Calculated properties

Task: estimate the r2SCAN+rVV10 result for MoCl₅ adsorbate on a substrate-free WSe₂ monolayer (coverage 0.66 × 10¹⁴ cm⁻², molecular state) (remark: the gap nearly closes, so it's sensitive to the cell and method).
Answer: shortest nonbonded distance from adsorbate Cl to surface Se 3.58 Å and largest change in Mo-Cl bond length on adsorption 0.034 Å